gas-phase dissociation InMe(NMe3)⁺ → InMe + NMe3⁺ by ωB97M-V//ωB97X-D3(BJ) (remark: not checked against measurements) -> dissociation energy D_0 1.78 eV
the gas-phase dissociation AlCpCl⁺ → AlCp + Cl⁺ by ωB97M-V//ωB97X-D3(BJ) (remark: not checked against measurements) -> dissociation energy D_0 9.86 eV
gas-phase dissociation IrCp(PF3)⁻ → IrCp⁻ + PF3 by ωB97M-V//ωB97X-D3(BJ) (remark: not checked against measurements) -> dissociation energy D_0 3.43 eV
F atom loss from gas-phase GeOF2⁻ to give GeOF⁻ by ωB97M-V//ωB97X-D3(BJ) (remark: not checked against measurements) -> dissociation energy D_0 3.63 eV
I atom loss from gas-phase PtI3⁻ to give PtI2⁻ by ωB97M-V//ωB97X-D3(BJ) (remark: not checked against measurements; includes a large, rough spin-orbit shift) -> dissociation energy D_0 1.53 eV
gas-phase dissociation EtC≡CEt⁺ → CH3CH2CCCH2CH2 + H⁺, parent molecule: 3-hexyne by ωB97M-V//ωB97X-D3(BJ) (remark: not checked against measurements) -> dissociation energy D_0 8.80 eV
the gas-phase dissociation TaF5(NH3)⁺ (in loosely held pieces) → TaF4(NH3)⁺ + F by ωB97M-V//ωB97X-D3(BJ) (remark: not checked against measurements) -> dissociation energy D_0 2.04 eV
gas-phase fragmentation of ClF⁺ to F⁺ and neutral Cl by ωB97M-V//ωB97X-D3(BJ) (remark: not checked against measurements) -> dissociation energy D_0 7.57 eV
the gas-phase dissociation GaEt2Cl⁺ → GaEtCl + C2H5⁺ by ωB97M-V//ωB97X-D3(BJ) (remark: not checked against measurements) -> dissociation energy D_0 2.19 eV
gas-phase dissociation AlH3(py)⁺ → AlH2(py)⁺ + H, py: pyridine by ωB97M-V//ωB97X-D3(BJ) (remark: not checked against measurements) -> dissociation energy D_0 0.25 eV
the gas-phase dissociation InFCl⁺ → InCl + F⁺ by ωB97M-V//ωB97X-D3(BJ) (remark: not checked against measurements) -> dissociation energy D_0 11.64 eV
the gas-phase dissociation GeH(NMe2)2⁻ → GeH(NMe2) + NMe2⁻ by ωB97M-V//ωB97X-D3(BJ) (remark: not checked against measurements) -> dissociation energy D_0 2.43 eV
dissociation of gas-phase SOBr⁺ into SO⁺ and Br by ωB97M-V//ωB97X-D3(BJ) (remark: not checked against measurements) -> dissociation energy D_0 2.65 eV
gas-phase dissociation SiH2=NH⁺ → SiH2N + H⁺, parent molecule: silanimine by ωB97M-V//ωB97X-D3(BJ) (remark: not checked against measurements) -> dissociation energy D_0 8.98 eV
gas-phase dissociation HfI(NMe2)2⁺ → HfI(NMe2) + NMe2⁺ by ωB97M-V//ωB97X-D3(BJ) (remark: not checked against measurements; a ground state's spin is unsure; the ion is taken intact, though it has a lower isomer) -> dissociation energy D_0 6.78 eV
F atom loss from gas-phase TaFCl4⁻ to give TaCl4⁻ by ωB97M-V//ωB97X-D3(BJ) (remark: not checked against measurements; a ground state's spin is unsure) -> dissociation energy D_0 5.99 eV